monoclinic TiSiO4 in P2/c
functional: rVV10
directionally averaged hole effective mass (harmonic mean): 1.609 m₀

tetragonal Ti2Pt2Cu2InAl in P-4m2
functional: PET-OMat-S (machine-learned potential)
compression modulus: 150 GPa

rhombohedral Nb2CuC in R-3m
functional: hybrid DFT (HSE06)
second-order elastic constant C13: 114.6 GPa
second-order elastic constant C33: 212.4 GPa
second-order elastic constant C44: 98.04 GPa
VRH Poisson's ratio: 0.265
polycrystalline longitudinal sound velocity: 6.152 km s⁻¹
transverse elastic wave velocity in the polycrystal: 3.478 km s⁻¹

tetragonal IrAu3 in I4/mmm
functional: WC
N(E) within ~0.2 eV of EF: 1.117 states/eV per atom
mean Fermi velocity ⟨vF⟩: 2.614 10⁵ m/s

rhombohedral LaNiCu2 in R3m
functional: DFT (r2SCAN)
N(E) within ~0.2 eV of EF: 0.523 states/eV per atom
mean Fermi velocity ⟨vF⟩: 3.734 10⁵ m/s
directionally averaged bare plasma frequency: 3.704 eV
unscreened plasma energy in the basal plane: 4.160 eV
ħω_p,c: 2.562 eV
direction-averaged ρλ: 16.93 10⁻¹⁶ Ω m²

rhombohedral InB3N3P in R3m
functional: DFT (r2SCAN)
remark: without LO-TO splitting
top zone-centre optical mode: 1246 cm-1

Cs2CaCd2Te4 in C2/m
functional: PBEsol+D3
directionally averaged hole effective mass (harmonic mean): 0.497 m₀

tetragonal Tl2PBi in I-42d
functional: r2SCAN+D3(BJ)
volume per atom: 33.1 Å³ per atom

orthorhombic CsRbTe2 in Pmc2_1, under biaxial strain of +2% in the (001) plane
functional: hybrid DFT (HSE06)
volume per atom: 45.3 Å³ per atom

monoclinic Sn5GeSiC in Pm
functional: hybrid DFT (HSE06)
remark: doubtful: it includes the strain energy of another functional's geometry
E_f: 0.44 eV per atom

orthorhombic Ba2Zn2SiPb in Amm2
functional: DFT (r2SCAN)
lattice constant b: 4.569 angstrom
unit cell dimension c: 7.920 angstrom
D_calc: 5.902 g/cm³
mean nearest-neighbour distance: 2.939 angstrom
average bond length from Si to its 3 closest atoms: 2.639 angstrom

tetragonal TaPt8 in I4/mmm, under uniaxial strain of -1.6% in the [100] direction
functional: DFT (r2SCAN)
lowest ω_opt(Γ) (< 0 if imaginary): 91.79 cm-1